[SevenNet-0 (machine-learned potential)] Rb₂IrO₂F₄ in C2/m: lowest zone-centre optic mode frequency (negative when imaginary) = 55.09 1/cm
[GGA-PBEsol] Ga₂Al₄N₃As₃ in P3m1, Si at the Al position (next to 4 As), substituted fraction x = 1/12: average DOS within approximately ±0.4 eV of the Fermi level = 0.150 states/eV per atom
[WC] La₅Ni₅Cu₂ in C2/m, Ca at the La position (11-fold site), substituted fraction x = 1/15 (remark: doubtful: it includes the strain energy of another functional's geometry): energy of substitution = 0.46 eV
[r²SCAN] SrAgP in P63/mmc, Cs substituting for Sr, 1 in 18: unit cell dimension a = 4.399 Å, c-axis lattice parameter = 8.471 Å, average distance from the dopant site to its 12 nearest neighbors = 3.423 Å, atomic volume change ΔΩ/Ω_0 = 1.458 %
[r²SCAN] Y3Cu4Zn2 in C2/m: volume = 18.6 Å^3/atom
[GGA-PBEsol] Sr₃P₂ in P-3m1: hole effective mass m_h* harmonically averaged over directions = 0.349 mₑ
[HSE] WIr₂Ga, (110) film, ca. 10 Å thick, outermost gallium exchanged for aluminum: average DOS within approximately ±0.2 eV of the Fermi level = 0.454 states/eV per atom
[GGA-PBEsol] Mg₂NbRh₄In in P4/mmm, neutral vacancy on the Nb sublattice, supercell size: 32 atoms: average DOS within approximately ±0.4 eV of the Fermi level = 0.341 states/eV per atom
[PBEsol+U] CaCoF4 in I41/a: net magnetization = 0.50 μ_B/atom
[TASK] Sr₈In₂P in P-1: average DOS within approximately ±0.4 eV of the Fermi level = 0.626 states/eV per atom
[GGA-PBEsol] Na2PtTe2 in Cmc21: volume = 26.8 Å^3/atom
[GGA-PBEsol] Al₇RhNi₆Ag₂ in I-42m: ΔH_f = -0.42 eV/atom